Computed values

formula & case & theory & remark & lattice strain along c if the cell were freed [%] & lattice strain perpendicular to c if the cell were freed [%] & linear lattice strain per dopant density [Å³] \\
\hline
hexagonal InN (P63mc) in which C substitutes for 1.39% of the In (dopant concentration 4.5×10²⁰ cm⁻³) & periodic array of neutral dopants, at the undoped r2SCAN lattice, site symmetry m & DFT-r2SCAN & not checked against measurements & -0.347 & -0.092 & -3.97 \\